Computed values

r²SCAN predicts that rhombohedral Mn<sub>2</sub>NBr [R-3m, rhombohedral] has a mean atomic volume of 15.0 Å^3/atom. rev-vdW-DF2 gives rhombohedral LiGeP [R3m, rhombohedral] a mean atomic volume of 18.8 Å^3/atom. r²SCAN gives tetragonal Ca<sub>2</sub>YSi<sub>4</sub> [P-4m2, tetragonal] a mean atomic volume of 21.4 Å^3/atom. r2SCAN+rVV10 predicts that orthorhombic La<sub>2</sub>InSe<sub>4</sub>Cl [Pbam, orthorhombic] has a mean atomic volume of 24.9 Å^3/atom.